DFT results

## wurtzite GaN, pair made of calcium substituting for gallium and lithium at an interstitial site, charge +1, spin 1/2, about Cs symmetry, nucleus: Ga with 4 N at 1.91 to 2.00 Å, 2.0 Å from the atom with the most spin
PBEsol on HSE06 geometries results
quadrupole coupling eQVzz/h of ⁶⁹Ga: 21.9 MHz
net spin on the atom (in its Voronoi cell): -0.001 electrons

## monoclinic Ga2O3, technetium substituting for gallium, charge +2, spin 1, on the Ga site with 6 O at a mean 2.00 Å, about C1 symmetry, nucleus: Ga with 4 O at 1.81 to 1.93 Å, 3.4 Å from the atom with the most spin
r²SCAN on HSE06 geometries results
quadrupole coupling eQVzz/h of ⁶⁹Ga: 34.8 MHz
net spin on the atom (in its Voronoi cell): 0.009 electrons